{"formula": "trigonal Ba6N3Br2Cl", "sg": "P-3m1, #164", "xc": "r2SCAN+rVV10", "average volume per atom [Å³/atom]": 28.3}
{"formula": "orthorhombic IrNiO4", "sg": "Cmmm, #65", "xc": "r2SCAN+U", "ΔH_f [eV per atom]": -1.00}
{"formula": "monoclinic W2LiBO8", "sg": "P2_1, #4", "xc": "DFT-r2SCAN", "D_calc [g/cc]": 6.01, "formation energy with respect to competing phases [meV per atom]": 85, "cohesive energy [eV per atom]": 6.19}
{"formula": "hexagonal TaTlTe3", "sg": "P6_3/mmc, #194", "xc": "DFT-r2SCAN", "calculated E_gap [eV]": 0.00}
{"formula": "Pt9B", "sg": "R3m", "xc": "DFT-r2SCAN", "calculated E_gap [eV]": 0.00}
{"formula": "HgS", "sg": "Pnma", "xc": "r2SCAN+rVV10", "lowest optical phonon frequency at Γ [1/cm]": 28, "frequency of the highest optical mode at the Γ point (LO–TO splitting included) [1/cm]": 364}
{"formula": "monoclinic Bi2AgO2I3", "sg": "P2_1/m, #11", "xc": "r2SCAN+rVV10", "D_calc [g/cc]": 7.18, "formation energy with respect to competing phases [meV per atom]": 39, "cohesive energy [eV per atom]": 3.14, "N(E_F) [per eV per atom]": 0.04}
{"formula": "tetragonal Nb2ZrGe2", "sg": "P4/mbm, #127", "xc": "DFT-r2SCAN", "shear modulus G [GPa]": 103, "elastic modulus (E) [GPa]": 258}